Calculated properties

[hybrid DFT (HSE06)] KNiU₂S₄ (space group Cmcm, orthorhombic): calculated bandgap = 0.35 eV
[hybrid DFT (HSE06)] BaWO4 (space group P21/m): calculated bandgap = 3.90 eV
[DFT (r2SCAN)] La₆Rh₃Pd (space group P2₁/m, monoclinic): calculated bandgap = 0.00 eV
[hybrid DFT (HSE06)] KFe₄(PO₄)₃ (space group P2₁/c, monoclinic): calculated bandgap = 3.39 eV